Q: What does PBEsol on rescaled r2SCAN geometries give for one additional F atom incorporated in an amorphous Hf$_{41}$Si$_{11}$N$_{48}$ matrix (in one cell, at the highest saddle of the easiest endless path, with nearby atoms Hf 2.12, Hf 2.12, Hf 2.20, N 2.40 Å away, without zero-point energy) (remark: not checked against measurements; for H in metallic glasses such barriers are mostly above the measured ones; a learned potential made the glass)?
A: The activation energy of permeation (per atom, from F2 gas) is -2.55 eV.

Q: What does r²SCAN give for one additional He atom incorporated in an amorphous Ta$_4$N$_5$ matrix (in one cell, at the highest saddle of the easiest endless path, with nearby atoms N 1.88, N 1.88, N 1.90, Ta 1.98, Ta 2.44, Ta 2.48 Å away, without zero-point energy) (remark: not checked against measurements; for H in metallic glasses such barriers are mostly above the measured ones; a learned potential made the glass)?
A: The activation energy of permeation (per atom, from He gas) is 3.54 eV and the activation energy of diffusion is 2.90 eV.

Q: What does r²SCAN give for one additional F atom incorporated in an amorphous Ir$_{45}$Ta$_{55}$ matrix (averaged over structural models, ZPE neglected) (remark: not checked against measurements; the search's rougher settings may have chosen the wrong site or path; an unconverged hop may be higher; for H in metallic glasses such barriers are mostly above the measured ones; a learned potential made the glass)?
A: The activation energy of permeation (per atom, from F2 gas) is -0.54 eV.